Calculated properties

[DFT (r2SCAN)] TiVW2N4 (Pmm2): e-ph coupling constant = 0.567, electron MFP at room temperature = 5.689 nm
[DFT (PBEsol)] InAl2Sn (Fm-3m): elastic tensor component C11 = 47.95 GPa, elastic tensor component C12 = 60.65 GPa, elastic tensor component C44 = 13.99 GPa, ħω_p (directional average) = 11.44 eV, direction-averaged ρλ = 5.801 10⁻¹⁶ Ω m²